* Ag6Al5GaO12 in P-31m: DFT (r2SCAN) theoretical band gap E_g 1.86 eV